{"compound": "LaPS", "space_group": "P2_1/m", "method": "HSE06", "calculated band gap [eV]": 0.74}
{"compound": "ScSiB3O8", "space_group": "P2_1/c", "method": "r2SCAN", "strongest infrared line between 770 and 1250 cm⁻¹ [cm⁻¹]": 954, "share of the strongest infrared line between 770 and 1250 cm⁻¹ in the strength of all [%]": 10, "strength of the strongest infrared line between 770 and 1250 cm⁻¹ [km/mol per formula unit]": 1323, "strength per volume of all the infrared lines between 770 and 1250 cm⁻¹ [km/mol per Å³]": 85.15}
{"compound": "K2Na(IO3)3", "space_group": "P3c1", "method": "r2SCAN", "electronic permittivity": 3.22, "lowest optical vibration at Γ [cm⁻¹]": 38, "highest vibration at Γ, with the longitudinal shift [cm⁻¹]": 815, "mean frequency of the polar vibrations [cm⁻¹]": 102}
{"compound": "lithium calcium silicide (Li2CaSi3)", "space_group": "Cmcm", "method": "PBEsol", "density [g/cm³]": 2.23, "states at Fermi level [per eV per atom]": 0.32}
{"compound": "zinc aluminum tin arsenide (ZnAl2SnAs4)", "space_group": "I-4", "method": "a fit to the RPA's screening (on r²SCAN's bands)", "inverse range of the screening [Å⁻¹]": 1.17}
{"compound": "thorium beryllium hydride (ThBe2H2)", "space_group": "P-3m1", "method": "r2SCAN", "formation energy [eV per atom]": -0.26}
{"compound": "HfTaMo intermetallic", "space_group": "I4mm", "method": "r2SCAN", "formation energy [eV per atom]": -0.05}
{"compound": "SrCaAu2Bi", "space_group": "Amm2", "method": "r2SCAN", "density [g/cm³]": 8.99, "cohesive energy [eV/atom]": 3.46, "states at Fermi level [per eV per atom]": 0.265}
{"compound": "hafnium copper phosphide (HfCu2P2)", "space_group": "P-3m1", "method": "HSE06", "calculated band gap [eV]": 0.00}
{"compound": "hafnium platinum silicide (HfPtSi)", "space_group": "F-43m", "method": "r2SCAN", "density [g/cm³]": 11.92, "energy above competing phases [meV/atom]": 54, "cohesive energy [eV/atom]": 6.68}
{"compound": "bismuth aluminum chloride (BiAlCl6)", "space_group": "P-31c", "method": "an optimally tuned hybrid (PBE-based)", "tuned share of exact exchange at short range [%]": 40.7, "spread of the Wannier function that it's tuned on [Å²]": 1.38}
{"compound": "lanthanum nickel arsenide (LaNiAs)", "space_group": "P-6m2", "method": "r2SCAN", "calculated band gap [eV]": 0.00}
{"compound": "Sr3P4", "space_group": "Fdd2", "method": "r²SCAN+rVV10 with independent particles and HSE06's gap", "electronic permittivity by independent particles": 8.52, "spread of the onset of absorption between polarisations [eV]": 0.13, "limiting solar efficiency of a film 500 nm thick [%]": 23.5, "absorption coefficient at 589 nm [per μm]": 14.83}
{"compound": "ordered InSb0.5P0.5", "space_group": "R3m", "method": "rev-vdW-DF2", "net magnetic moment [μB per atom]": 0.00}
{"compound": "thallium copper sulfide (TlCuS)", "space_group": "P4/nmm", "method": "r²SCAN+rVV10", "density [g/cm³]": 8.11, "energy above competing phases [meV/atom]": 19, "cohesive energy [eV/atom]": 3.52}
{"compound": "cotunnite-type SnCl2", "space_group": "Pnma", "experimental value": "formation enthalpy -325.1 kJ/mol (298 K)", "method": "optB86b-vdW", "formation energy [eV per atom]": -1.22}
{"compound": "AuGa4 intermetallic", "space_group": "Im-3m", "method": "r2SCAN", "density [g/cm³]": 7.33, "energy above competing phases [meV/atom]": 361, "cohesive energy [eV/atom]": 2.73, "states at Fermi level [per eV per atom]": 0.42}
{"compound": "cubic vacancy-ordered double perovskite Rb2TeI6", "method": "r²SCAN+rVV10", "mean electron effective mass [electron masses]": 0.27}
{"compound": "lithium gallium chloride (LiGaCl4)", "space_group": "I-4", "method": "r2SCAN", "largest longitudinal piezoelectric stress coefficient [C/m²]": 0.09, "largest longitudinal piezoelectric strain coefficient [pC/N]": 9.9, "largest longitudinal piezoelectric voltage coefficient [mV m/N]": 269.4, "largest piezoelectric shear coefficient [pC/N]": 35.0, "hydrostatic piezoelectric coefficient [pC/N]": 0.0, "largest coupling of a longitudinal thickness vibration [%]": 1.4}
{"compound": "Sr2MgP2", "space_group": "Cmc21", "method": "HSE06", "calculated band gap [eV]": 1.97}
{"compound": "Y2Se2S", "space_group": "Cmcm", "method": "r²SCAN+rVV10", "net magnetic moment [μB per atom]": 0.00}
{"compound": "zirconium iron silicide (ZrFeSi)", "space_group": "Pnma", "method": "r2SCAN", "net magnetic moment [μB per atom]": 0.67}
{"compound": "calcium thorium phosphide (CaThP2)", "space_group": "R-3m", "method": "r²SCAN+rVV10", "volume [Å³ per atom]": 25.4}
{"compound": "Ba2CuHg intermetallic", "space_group": "R3m", "method": "r2SCAN", "net magnetic moment [μB per atom]": 0.00}